## Ti on Mo's site beside O on S's site in free-standing monolayer 2H-MoS2
hybrid DFT (HSE06) results
remark: such sites, shapes and spins missed their lab check
Bader partial charge on the Ti atom, cell charge 0: 1.81 e
d_NN(O–Ti), q = 0: 1.95 Å
Bader partial charge on the O atom, cell charge 0: -1.13 e
net spin magnetic moment (q = -1): 1 μ_B
d_NN(Ti–O), q = -1: 1.95 Å
Bader partial charge on the Ti atom, cell charge -1: 1.79 e

## zinc-blende BP in F-43m, Ti on B's site
DFT (r2SCAN) results
Q_Bader(Ti), q = +1: 1.43 e

## disilicon dinitride oxide in Cmc2_1, Ti atom occupying a Si lattice site (TiSi)
DFT (r2SCAN) results
Q_Bader(Ti), q = 0: 2.16 e
Q_Bader(Ti), q = -1: 1.88 e
Q_Bader(Ti), q = -2: 1.87 e
Q_Bader(Ti), q = -3: 1.75 e

## diamond-cubic germanium in Fd-3m, Ti at an interstitial site (Ti_i)
DFT (r2SCAN) results
Q_Bader(Ti), q = +2: 1.22 e
Q_Bader(Ti), q = +1: 1.10 e